DFT results

With HSE, we obtain for Ag₃CsS₂ [P-3m1] a computed minimum direct energy gap of 3.26 eV.